According to hybrid DFT (HSE06), the (100) surface of CrB-type GaLa (6.7 Å thick layer) has a mean density of states in a window of roughly ±0.2 eV centred on EF of 1.073 states/eV per atom. At the rev-vdW-DF2 level, the (101) surface of tetragonal Cu₄As (I4/m, no. 87) (9.3 Å thick layer) shows a mean density of states in a window of roughly ±0.2 eV centred on EF of 0.268 states/eV per atom. According to DFT (LDA), rhombohedral Sc₂PBi (R3m, no. 160) has a mean density of states in a window of roughly ±0.2 eV centred on EF of 0.808 states/eV per atom and an average band velocity magnitude at EF of 3.039 10⁵ m/s. At the r2SCAN+rVV10 level, the (110) surface of Ti3Ni2 (P4/mmm) (8.4 Å film) shows a mean density of states in a window of roughly ±0.2 eV centred on EF of 0.854 states/eV per atom. At the r2SCAN+rVV10 level, the (11-20) surface of rhombohedral Al₄CoRh₂Ir (R-3m, no. 166) (4.2 Å thick layer) shows a mean density of states in a window of roughly ±0.2 eV centred on EF of 0.530 states/eV per atom, a spin polarisation near the Fermi level of -5.14 % and a maximum site-projected spin moment of 1.714 Bohr magnetons. At the MS-B86bl level, cubic Zn₂AgSc (F-43m, no. 216) shows a mean density of states in a window of roughly ±0.2 eV centred on EF of 0.401 states/eV per atom and an average band velocity magnitude at EF of 6.170 10⁵ m/s. At the DFT (LDA) level, the (10-11) surface of rhombohedral Ta₃C₂ (R-3c, no. 167) (9.0 Å thick layer) shows a mean density of states in a window of roughly ±0.2 eV centred on EF of 0.548 states/eV per atom. At the DFT (r2SCAN) level, tetragonal AlMnV₄ (P4/mmm, no. 123) shows a mean density of states in a window of roughly ±0.2 eV centred on EF of 1.049 states/eV per atom.